DFT results

Within PBEsol ΔSCF on r2SCAN+rVV10 geometries, a surface Al atom (bonded to 3 O, and to N of the adsorbate; 0.3 Å above the adsorbate-free surface's top heavy atom) beside the adsorbed product of the step SiMe2(NMe2)2 → SiMe2(NMe2)* + NMe2* on bare (0001) surface of α-Al2O3 (adsorbed at an areal density of 0.73/nm²) (remark: its lab check passed, but had no case like this; the product may have lower forms) is found to have an aluminum 2p3/2 core-electron binding energy shift (ΔCEBE) from the same level in the substrate of -0.38 eV.

An Al atom (in CH5AlN; bonded to N and C, and to 2 N of the surface) of the adsorbed product of the step N-AlMe2* + NH3 → N-AlMe(NH2)* + CH4 (earlier: AlMe3 monomer binds at N-H and loses Me as CH4) on AlN(10-10) fully covered with Al-NH2 and N-H groups (one NH2 per top Al, one H per top N) (adsorbed at an areal density of 1.08/nm²) was studied in r2SCAN ΔSCF on r2SCAN+rVV10 geometries (remark: its lab check passed, but had no case like this; the product may have lower forms), where its aluminum 2p3/2 core-electron binding energy shift (ΔCEBE) from the same level in the substrate equals -0.10 eV, its initial-state component of the Al 2p3/2 binding energy shift with respect to the substrate line equals -0.52 eV and its final-state relaxation term in BE(Al 2p3/2) − BE(substrate Al 2p3/2) equals 0.42 eV.